{"formula": "K3Y2PaTe6", "sg": "C2/m", "xc": "r2SCAN+rVV10", "μ0M [T]": 0.053, "spin polarisation at the Fermi level [%]": 74}
{"formula": "Rh5Fe4Cr", "sg": "#123", "xc": "DFT (r2SCAN)", "shear elastic modulus [GPa]": 95.5, "elastic modulus (E) [GPa]": 248, "lateral contraction ratio ν": 0.30, "mass density [g cm⁻³]": 9.71, "B [GPa]": 207, "elastic anisotropy index Aᵁ": 0.39}
{"formula": "PuPa3K3Se8", "sg": "#166", "xc": "r2SCAN+rVV10", "cell volume per atom [Å^3/atom]": 31.1}
{"formula": "Zn4ScCa3", "sg": "#123", "xc": "DFT (r2SCAN)", "scandium 3d occupation number per atom": 2.2, "centroid of the occupied Sc 3d PDOS (EF = 0) [eV]": -1.41, "zinc 3d occupation number per atom": 10, "centroid of the occupied Zn 3d PDOS (EF = 0) [eV]": -7.19}
{"formula": "In5Au3Sr2", "sg": "#36", "xc": "DFT (r2SCAN)", "Bader volume averaged over Sr sites [Å³]": 19.1, "Bader volume averaged over Au sites [Å³]": 28.8, "Bader volume averaged over In sites [Å³]": 24.1}
{"formula": "YMg5Pt2", "sg": "Immm", "xc": "DFT (r2SCAN)", "ħω_p (intraband, unscreened) [eV]": 5.18, "smallest principal Drude plasma energy ħω_p [eV]": 4.83, "lowest plasmon energy ħω_pl [eV]": 11.43, "LSPR quality factor −ε′/ε″ (λ = 633 nm)": 0.95, "solar absorptivity of the opaque material [%]": 27, "daylight transmittance of a 10 nm film [%]": 32}
{"formula": "Hg4SrF12", "sg": "#204", "xc": "DFT (r2SCAN)", "formation energy from the elements [eV per atom]": -1.86}
{"formula": "C12H7LaN2O7", "sg": "#9", "xc": "r2SCAN+rVV10", "oxygen 2p occupation number per atom": 4.7, "occupied O 2p band center relative to the valence band maximum [eV]": -3.84, "nitrogen 2p occupation number per atom": 3.5, "occupied N 2p band center relative to the valence band maximum [eV]": -4.24, "hydrogen 1s occupation number per atom": 0.5, "occupied H 1s band center relative to the valence band maximum [eV]": -6.52}
{"formula": "Bi3YTe6", "sg": "#11", "xc": "r2SCAN+rVV10", "hull distance [meV atom⁻¹]": 45, "cohesive energy of the solid [eV per atom]": 3.28, "mass density [g cm⁻³]": 7.13, "SOC-corrected formation energy [eV per atom]": -0.518}
{"formula": "InBa2O3I", "sg": "#129", "xc": "r2SCAN+rVV10 shifted to the HSE06 gap", "n⊥c (λ = 589 nm)": 2.09, "n (E ∥ c, λ = 589 nm)": 2.14}
{"formula": "GaAu4Mg5", "sg": "#123", "xc": "DFT (r2SCAN)", "average Bader charge of Mg [e]": 1.61, "average Bader charge of Au [e]": -1.69, "average Bader charge of Ga [e]": -1.29}
{"formula": "Al2AuSc", "sg": "#63", "xc": "DFT (r2SCAN)", "(ρλ)_max (worst transport axis) [×10⁻¹⁶ Ω m²]": 29.4}
{"formula": "V2TaTe6", "sg": "#12", "xc": "r2SCAN+rVV10", "(ρλ)_max (worst transport axis) [×10⁻¹⁶ Ω m²]": 177}
{"formula": "CuCoTi4", "sg": "#123", "xc": "DFT (r2SCAN)", "average Bader charge of Ti [e]": 0.66, "average Bader charge of Co [e]": -1.47, "average Bader charge of Cu [e]": -1.15}
{"formula": "Pa2H5", "sg": "#72", "xc": "DFT (r2SCAN)", "DOS at the Fermi level (SOC included) [per eV per atom]": 0.51}
{"formula": "Sn3Pd12Co", "sg": "#123", "xc": "DFT (r2SCAN)", "Fermi-level DOS projected onto Co 3d orbitals (per eV per Co atom)": 0.34, "Fermi-level DOS projected onto Pd 4d orbitals (per eV per Pd atom)": 0.43, "Fermi-level DOS projected onto Sn 5s orbitals (per eV per Sn atom)": 0.083, "Fermi-level DOS projected onto Sn 5p orbitals (per eV per Sn atom)": 0.17}
{"formula": "Ba12Sb5P2", "sg": "#12", "xc": "r2SCAN+rVV10", "cell volume per atom [Å^3/atom]": 47.6}
{"formula": "AlTe (aluminum monotelluride)", "sg": "#166", "xc": "r2SCAN+rVV10", "K/G": 1.59, "P-wave velocity VP [km s⁻¹]": 3.36, "shear-wave speed cs [km s⁻¹]": 1.97, "mean acoustic wave velocity [km s⁻¹]": 2.18, "Debye characteristic temperature [K]": 206, "minimum lattice thermal conductivity κ_min [W/m-K]": 0.41}
{"formula": "Ga2Cu3La", "sg": "#65", "xc": "DFT (r2SCAN)", "electric field gradient Vzz at La [×10²¹ V/m²]": 3.09, "asymmetry parameter of the electric field gradient at La": 0.96, "La quadrupolar coupling magnitude [MHz]": 15.4, "highest nuclear quadrupole resonance frequency of lanthanum [MHz]": 2.97, "electric field gradient Vzz at Ga [×10²¹ V/m²]": 3.68, "asymmetry parameter of the electric field gradient at Ga": 0.15}
{"formula": "PtNa2Br5", "sg": "#63", "xc": "r2SCAN+rVV10", "interband imaginary permittivity ε″ at 0.5 eV": 0.00, "interband imaginary permittivity ε″ at 0.75 eV": 0.00, "interband imaginary permittivity ε″ at 1 eV": 0.06, "interband imaginary permittivity ε″ at 1.25 eV": 0.29, "interband imaginary permittivity ε″ at 1.5 eV": 0.45, "interband imaginary permittivity ε″ at 2 eV": 0.47}
{"formula": "Np2CeSr3N6", "sg": "#12", "case": "237Np Mössbauer spectrum", "xc": "DFT (r2SCAN)", "chemical isomer shift of neptunium with respect to NpAl2 [mm/s]": -11}
{"formula": "Rb2SiBrCl5", "sg": "I4mm", "xc": "hybrid DFT (HSE06)", "calculated Eg (direct) [eV]": 3.84, "calculated band gap in the presence of spin-orbit coupling [eV]": 3.72, "calculated lowest direct energy gap with spin–orbit effects [eV]": 3.72}
{"formula": "AgPt3Zr8", "sg": "#123", "xc": "DFT (r2SCAN)", "hyperbolic bandwidth [eV]": 0.00, "absorptive part ε2 of the interband dielectric function averaged from 800 to 2500 nm": 39}
{"formula": "MnSe2", "sg": "Cmce", "xc": "r2SCAN+rVV10", "interband imaginary permittivity ε″ at 0.5 eV": 5.4, "interband imaginary permittivity ε″ at 0.75 eV": 9.9, "interband imaginary permittivity ε″ at 1 eV": 21, "interband imaginary permittivity ε″ at 1.25 eV": 23, "interband imaginary permittivity ε″ at 1.5 eV": 17, "interband imaginary permittivity ε″ at 2 eV": 13}